Simulation summary

Sr$_2$NiMoO$_6$ (strontium nickel molybdate) in Fm-3m, no. 225, (001) plane strained biaxially by -2% by PET-OMat-S (machine-learned potential) -> strain energy per atom 8.239 meV atom⁻¹, average in-plane normal stress (+ tensile, − compressive) -5.383 GPa
FeIr3Sn4 in R3, +0.8% biaxial strain in the (0001) plane by RPBE (remark: not the ground state; doubtful: it includes the strain energy of another functional's geometry) -> strain energy per atom -3.723 meV atom⁻¹
In2GaTe2Se in P3m1, -1.5% biaxial strain in the (0001) plane by PET-OMAD-S (machine-learned potential) -> strain energy per atom 2.506 meV atom⁻¹, average in-plane normal stress (+ tensile, − compressive) -1.050 GPa
ZnTe (zinc telluride) in F-43m, no. 216, (001) plane strained biaxially by +1.5% by DFT (PBE) -> strain energy per atom 1.864 meV atom⁻¹, average in-plane normal stress (+ tensile, − compressive) 0.887 GPa
Hf2ZrTiO8 in P-42m, +2.4% biaxial strain in the (001) plane by DFT (PBEsol) -> strain energy per atom 16.15 meV atom⁻¹, average in-plane normal stress (+ tensile, − compressive) 10.11 GPa
BiSb$_3$S$_6$, 2D slab, under an in-plane biaxial strain of +0.8% by PBE+D3(BJ) -> strain energy per atom 0.924 meV atom⁻¹, mean in-plane stress (σ$_{xx}$ + σ$_{yy}$)/2 (negative in compression) 0.681 N/m
Ga4TeSe2S in P3m1, -1.5% biaxial strain in the (0001) plane by PBE+D3(BJ) -> strain energy per atom 4.075 meV atom⁻¹, average in-plane normal stress (+ tensile, − compressive) -1.685 GPa
GeSi$_2$O$_6$ in C2, no. 5, -1.2% strain applied along the [001] axis by PET-OMAD-S (machine-learned potential) -> strain energy per atom 0.491 meV atom⁻¹, uniaxial stress σ (positive in tension) -1.033 GPa